First-principles data

Crystal & Space group & Case & Method & Result \\
\hline
GaNi$_{2}$CeAs & I4mm & - & PBEsol & lattice constant a 4.067 Å; lattice constant c 9.697 Å \\
TaMoSe4 & P-6m2 & Bi substituting for Ta, 1 in 4 & rev-vdW-DF2 & lattice constant a 3.441 Å; lattice constant c 12.98 Å; mean distance from the doped site to its 6 nearest neighbours 2.808 Å; change in volume per atom 4.085 % \\
CaMg2S3O12 & P63/m & Li substituting for Mg, 1 in 4 & PBE & lattice constant a 8.553 Å; lattice constant c 7.407 Å; mean distance from the doped site to its 6 nearest neighbours 2.175 Å; change in volume per atom 0.219 % \\
TiAg$_{2}$Cs$_{2}$Te$_{4}$ & P4$_{2}$/mcm & - & r²SCAN & lattice constant a 6.553 Å; lattice constant c 15.30 Å; density 5.256 g/cm³; mean distance to the nearest neighbour 2.968 Å; mean distance from Cs to its 18 nearest neighbours 4.299 Å \\